Calculated properties

r2SCAN+rVV10 gives trigonal TlNb₆Te₈ (No. 147) a net magnetic moment μ of 0.00 μB per atom. r2SCAN meta-GGA predicts that the (100) surface of orthorhombic Ca₃Al₂Ge₃ (No. 62) (remark: on (100), C next to Ca, H to Ca and Ge) has a dissociation barrier of adsorbed CH₄ (r2SCAN) of 1.24 eV, an E_a(CH₄(g) dissociative adsorption, r2SCAN) of 1.061 eV and a transition-state energy E_TS for dissociative adsorption of CH₄ (r²SCAN) of 1.06 eV. r2SCAN meta-GGA predicts that tetragonal Cs₂Rb₄O (No. 139) has a calculated band-gap energy of 0.00 eV. r2SCAN meta-GGA gives Sr23PtNb4O32 (Pm) a formation energy from the elements of -2.94 eV atom⁻¹. r2SCAN+U predicts that tetragonal Zr₇RuMo₈O₃₂ (No. 121) has a modulus of rigidity of 146 GPa and an E-modulus of 372 GPa. G0W0 from r2SCAN gives monoclinic Ba₂(O₂)F₂ (No. 12) a calculated G₀W₀ quasiparticle band gap of 6.24 eV. r2SCAN meta-GGA predicts that the (110) surface of Cu5Zn8 (I-43m) has a specific surface energy of 1.35 J/m2. r2SCAN meta-GGA gives tetragonal Hf₅N₄ (No. 87) a net magnetic moment μ of 0.00 μB per atom. r2SCAN+rVV10 predicts that RbTlO (C2/m) has a bulk elastic modulus of 26 GPa. r2SCAN+rVV10 predicts that triclinic Cu₈Mg₁₆In₇WSe₃₂ (No. 1) has a formation energy from the elements of -0.90 eV atom⁻¹. r2SCAN+rVV10 predicts that rhombohedral LaAgO₃ (No. 167) has an elongation of the equilibrium crystal habit of 1, a degree of flatness of the equilibrium particle shape of 1.159, a proportion of the equilibrium particle surface occupied by the dominant facet type of 53 %, a weighted surface energy γ̄ (Wulff shape) of 0.97 J/m2, a nanoparticle formation energy (size 5 nm) of -1.827 eV atom⁻¹ and an equilibrium crystal shape (ECS) sphericity Ψ of 0.91. r2SCAN meta-GGA gives hexagonal MnAs an elongation of the equilibrium crystal habit of 1, a degree of flatness of the equilibrium particle shape of 1.08, a proportion of the equilibrium particle surface occupied by the dominant facet type of 42 %, a weighted surface energy γ̄ (Wulff shape) of 0.857 J/m2, a nanoparticle formation energy (size 5 nm) of -0.328 eV atom⁻¹ and an equilibrium crystal shape (ECS) sphericity Ψ of 0.94.